Computed values

LDA gives aluminum indium gallium phosphide (AlInGa3P5) (space group Cm, #8) (remark: doubtful: it includes the strain energy of another functional's geometry) an E_mix (ref. In2Ga3P5 and Al2Ga3P5, both Imm2) of 1.207 meV atom⁻¹.